Calculated properties

With HSE06 ΔSCF on r²SCAN+rVV10 geometries, we obtain for a surface Ga atom (bonded to 3 As, and to O of the adsorbate; 0.5 Å below the adsorbate-free surface's top heavy atom) beside intact adsorbed H2O on clean GaAs(110) (adsorption density 0.74 nm⁻²) (remark: its lab check passed, but had no case like this) a Ga 2p3/2 relative binding energy (substrate line set to zero) of 0.22 eV.
Calculations on Fe dissolved in MoN (space group No. 62) (element-rich limits at μ_i = μ_i(pure element) or where a vacancy formation energy reaches zero, other compounds neglected) with RPBE on r²SCAN geometries (remark: the same calculation in r2SCAN missed its lab check; the perfect host can distort, which makes this less sure; this route is in doubt) yield a Mo-rich equilibrium activation enthalpy of diffusion via V_Mo, with its most stable site as the zero of energy of 2.66 eV and an equilibrium activation energy for diffusion by the Mo vacancy mechanism, relative to its most stable site (N-rich limit) of 2.22 eV.
Calculations on one Ar atom in a-SiOₓ (x = 1.5, Si44O66 model) (at one cell's bottleneck, in a ring of 7 Si and 5 O atoms, centred 2.28 Å from the nearest atom of the undisturbed glass, closest contact Ar to O 2.66 Å) with rev-vdW-DF2 on r²SCAN+rVV10 geometries (remark: not checked against measurements; the glass is a bond-switching model; the top is approximate, as no saddle converged) yield an E_a for permeation (highest transition state on the easiest route through the glass vs. the free gas) of 1.31 eV and a percolation barrier for diffusion through the glass, measured from the deepest site of 1.50 eV.
With r²SCAN+rVV10, we obtain for the etch step *Zn + *SH + HF(g) + HF(g) → *Zn-F + HF(g) + H2S(g) (HF turning SH into H2S, with a second HF as the proton's relay) on zinc-blende ZnS(110) with H2S at 1:1 to the top-layer Zn, one third of it dissociated into SH and H (1.22 nm^2 surface supercell) (remark: not checked against measurements; the reference surface relaxed to a lower form) a total binding energy of the two co-adsorbed molecules before reaction (negative if bound) of -1.04 eV and a reaction energy from the separated reactants to the separated products, at the best site found of 0.09 eV.
Calculations on N on P's site at the P core of the 30° Shockley partial in InP (space group F-43m) (Burgers vector 1/6⟨112⟩, line along ⟨110⟩, glide plane (111), core structure: glide set, with its core atoms paired along the line, one defect per 16.7 Å of line) with HSE06 on r²SCAN geometries (remark: not checked against measurements) yield a lowest-formation-energy charge state in the dislocation core, E_F at midgap of 0.00 e and a most stable charge state in the bulk with the Fermi level at mid-gap of 0.00 e.
With r²SCAN on HSE06 geometries, we obtain for Ni_{i} in alpha-Al2O3 (charge -1, spin 1/2, about C1 symmetry, nucleus: Ni with 3 O at 1.97 to 2.22 Å and 4 Al at 2.18 to 2.28 Å, part of the defect and with the most spin) (remark: transition-metal guests' couplings missed their lab check; this charge is never the stable one) a b(⁶¹Ni) (A∥ = a_iso + 2b) of -16.3 MHz.
Calculations on a 2-atom Bi cluster on Ru(0001) covered by a full monolayer of H in fcc hollow sites (unreacted with the surface) with PBEsol (remark: the same calculation in r2SCAN+rVV10 missed its lab check) yield an energy change on going from the flat-lying to the heaped or upright form of 2.65 eV.
Calculations on an O atom (bonded to 3 Ga; to 3 Ga and 1 Zn without the defect; 3.62 Å from the defect) at an O vacancy holding one H (charge -1; as H on metal; the missing O was bonded to 2 Ga and 1 Zn; nearest metals Ga at 1.4 Å, Ga at 2.1 Å, Zn at 2.6 Å, Ga at 2.9 Å and Ga at 3.1 Å) in amorphous 1:2:1 indium-gallium-zinc oxide with r²SCAN (remark: not checked against measurements; a learned potential made the glass; it may ionize in a larger cell; metals trap two of the electrons, and in HSE06 such forms are almost never as stable as charge +1; without the cell's charged background, about 0.2 eV higher per unit of positive charge; with the core hole its sign may differ) yield an initial-state oxygen 1s core-electron binding energy minus its mean value in the film without defects of -0.19 eV and an O 1s binding energy shift without final-state effects, relative to the same atom in the absence of the defect of -0.15 eV.
Calculations on AlN with dual cation substitution by Zn (16.7%) and Ti (16.7%) in the layered-hexagonal (h-BN-type) phase, layers held planar (ε_xx = ε_yy = -2% referred to the wurtzite phase's (0001) plane, one SQS realization, Al32Zn8Ti8N48) with r²SCAN (remark: not checked against measurements) yield a relative energy with respect to the wurtzite film of 482.9 meV per formula unit.
With LAK on r²SCAN geometries, we obtain for a Ga atom (bonded to 4 O; 3.44 Å from the defect) at interstitial H (charge -1; as a hydroxyl; nearest metals Ga at 2.4 Å, Zn at 2.5 Å, Zn at 2.5 Å, Ga at 2.6 Å and Ga at 2.7 Å) in amorphous Ga-Zn oxide (Ga:Zn = 5:1) (remark: such values missed their lab check; a learned potential made the glass; metals trap two of the electrons; includes a lasting rearrangement of the glass) a ⁷¹Ga quadrupole coupling C_Q (eQV_zz/h) of -13.6 MHz.
With ωB97X-D3(BJ), we obtain for gaseous WCl4(OiPr)2⁺ (doublet, cation of: tetrachlorodiisopropoxotungsten) (remark: the ion is at best metastable) a maximum bond angle θ(Cl-W-O) of 94 degrees and an O–W–O angle of 166 degrees.
Calculations on the band of the bend of SiH bonded to B, C and two Si (the lower in wavenumber of 2 such; one mode per cell) at the reacting site after the step BH3(g) → BH2* + H* (at the two atoms of one dimer (bare Si and bare C)) on clean (2 × 1) Si(001) surface (supercell cross-section 2.4 nm²) with r²SCAN+rVV10 (remark: not checked against measurements; the product may have lower forms) yield an infrared intensity I_⊥ (per cell, field perpendicular to the surface plane) of 0.0 km/mol.